Calculated properties

When rhombohedral MgZn4S5 (R3m, no. 160) is calculated with r2SCAN meta-GGA, the mean electron mass is 0.21 m_e. When HfS2Cl2 (P-1) is calculated with rVV10 (remark: doubtful), the mean electron mass is 2.77 m_e. We ran HSE06 hybrid DFT on cubic TiRhCuSn (F-43m, no. 216) (remark: doubtful: the gap is so narrow that the bands may be inverted) and found that its mean electron mass is 1.17 m_e. We ran AM05 on rhombohedral ScAlO3 (R3c, no. 161) and found that its mean electron mass is 2.65 m_e. We ran DFT-LDA on tetragonal Li2GaAlO4 (I-4, no. 82) and found that its mean electron mass is 0.45 m_e. We ran GGA-PBEsol on CaZnBr2 (R-3m) and found that its mean electron mass is 0.62 m_e. We ran HISS on rhombohedral YAl2CNO (R-3m, no. 166) and found that its mean electron mass is 0.40 m_e. When tetragonal NaHg2GaTe4 (I-42m, no. 121) is calculated with HSE06 hybrid DFT, the mean electron mass is 0.08 m_e. When tetragonal Li2ZnSiS4 (I-42m, no. 121) is calculated with r²SCAN+SOC, the mean electron mass is 0.29 m_e. When tetragonal Li2TlPO4 (I-42m, no. 121) is calculated with r2SCAN meta-GGA, the mean electron mass is 0.72 m_e. When cubic MgPbF6 (Fm-3m, no. 225) is calculated with mBEEF, the mean electron mass is 0.66 m_e. When monoclinic BaNbSbO6 (Cm, no. 8) is calculated with HISS (remark: doubtful), the mean electron mass is 3.56 m_e. When triclinic K6B2Sb3As (P1, no. 1) is calculated with TASK, the mean electron mass is 1.02 m_e. When orthorhombic Fr2CuAgTiTe4 (C222, no. 21) is calculated with r²SCAN+D3(BJ), the mean electron mass is 0.91 m_e. We ran DFT-LDA on tetragonal Na2HgS2 (I4/mmm, no. 139) (remark: doubtful) and found that its mean electron mass is 0.34 m_e. When cubic CeSn3O8 (Pm-3m, no. 221) is calculated with r2SCAN meta-GGA, the mean electron mass is 0.21 m_e. We ran DFT-LDA on tetragonal SrNaN (I4mm, no. 107) and found that its mean electron mass is 0.14 m_e. We ran GGA-PBEsol on Na3Ba2CaP2Bi (Amm2) and found that its mean electron mass is 0.34 m_e. We ran DFT-LDA on orthorhombic GaAl2P2Sb (Imm2, no. 44) and found that its mean electron mass is 0.17 m_e. When orthorhombic HgZn2Te3 (C222_1, no. 20) is calculated with GGA-PBEsol, the mean electron mass is 0.04 m_e. When SbSAt (P21/m) is calculated with r2SCAN meta-GGA, the mean electron mass is 0.24 m_e. When monoclinic PbCd3Se2Te2 (Cm, no. 8) is calculated with r2SCAN meta-GGA, the mean electron mass is 0.25 m_e. We ran AK13 on cubic TiIrCdAl (F-43m, no. 216) and found that its mean electron mass is 1.55 m_e. When monoclinic AgTl2TaO4 (Cm, no. 8) is calculated with DFT-LDA, the mean electron mass is 0.69 m_e. We ran rVV10 on rhombohedral P2SSe2 (R-3m, no. 166) (remark: doubtful: the gap is so narrow that the bands may be inverted) and found that its mean electron mass is 0.12 m_e. When monoclinic In4O4I3Br (Cm, no. 8) is calculated with HSE06+D3(BJ), the mean electron mass is 0.21 m_e. We ran r2SCAN meta-GGA on tetragonal YSc2InN4 (P4/mmm, no. 123) and found that its mean electron mass is 0.13 m_e. When monoclinic Sn4Se3S5 (Cm, no. 8) is calculated with rVV10, the mean electron mass is 0.37 m_e. We ran GGA-PBEsol on Lu2S2Se (Immm) and found that its mean electron mass is 0.35 m_e. We ran r2SCAN meta-GGA on monoclinic K2InBr5 (C2, no. 5) and found that its mean electron mass is 0.59 m_e. When RbAgZrF6 (P312) is calculated with TASK, the mean electron mass is 1.50 m_e. When orthorhombic ZnP2 (Pna2_1, no. 33) is calculated with r2SCAN meta-GGA, the mean electron mass is 0.49 m_e.